DFT results

## tetragonal CsNa$_{2}$AsO$_{4}$ (I-42m, no. 121)
r2SCAN+rVV10 results
shear modulus: 20 GPa
Young's modulus: 54 GPa

## trigonal SiSe$_{2}$ (P-3m1, no. 164)
HSE06+D3 results
net moment: 0.0 μB per atom

## monoclinic Ba$_{2}$Mg$_{3}$F$_{10}$ (C2/m, no. 12)
DD-r2SCANH with spin-orbit coupling results
theoretical band gap: 12.9 eV

## tetragonal ScTa$_{4}$C$_{4}$ (I4/m, no. 87)
r2SCAN results
bulk modulus: 246 GPa

## orthorhombic HgSiN$_{2}$ (Pna2$_{1}$, no. 33)
r2SCAN results
shear modulus: 89 GPa
Young's modulus: 231 GPa

## hexagonal PbTaSe$_{2}$ (P-6m2, no. 187)
r2SCAN results
width of the hyperbolic range of photon energy: 0.00 eV
chroma C*: 5
lightness L*: 67
redness a*: 4
yellowness b*: -2
least plasma energy over polarisations: 2.35 eV

## monoclinic Zr$_{2}$Se$_{3}$S (Pm, no. 6)
r2SCAN+rVV10 results
energy of formation: -1.6 eV per atom

## olivine NaYGeO$_{4}$(101) surface
r2SCAN results
surface energy: 1.1 J/m²

## monoclinic GeTeS (P2$_{1}$/c, no. 14)
Boltzmann equation in r2SCAN+D4 results
share of the lattice thermal conductivity that is tunnelling between modes at 300 K by the Boltzmann equation in r2SCAN: 6.55 %
mean lattice thermal conductivity at 300 K by the Boltzmann equation in r2SCAN: 1.05 W/(m K)
mean width of the phonons, as a share of their frequency, in r2SCAN with dispersion forces at 300 K: 2.1 %
lattice thermal conductivity in its worst direction at 300 K by the Boltzmann equation in r2SCAN: 0.53 W/(m K)
ratio of the lattice thermal conductivity in r2SCAN with dispersion forces at 300 K in the best direction to that in the worst: 3.06

## rhombohedral Li$_{3}$YS$_{3}$ (R-3, no. 148)
r2SCAN results
density: 2.53 g/cm³
energy above competing phases: 20 meV/atom
cohesive energy: 4.37 eV/atom

## Cu2ZnSiTe2S2 (Fmm2), temperature: 300
Boltzmann equation in r2SCAN results
mean lattice thermal conductivity at 300 K by the Boltzmann equation in r2SCAN: 4.88 W/(m K)
lattice thermal conductivity in r2SCAN at 300 K in the worst direction: 4.33 W/(m K)
ratio of the lattice thermal conductivity in r2SCAN at 300 K in the best direction to that in the worst: 1.26
mean width of the phonons, as a share of their frequency, in r2SCAN at 300 K: 2.8 %
share of the lattice thermal conductivity that is tunnelling between modes at 300 K by the Boltzmann equation in r2SCAN: 1.81 %

## monoclinic Rb$_{2}$TeO$_{3}$ (C2/m, no. 12)
PBE0 results
energy of formation: -1.5 eV per atom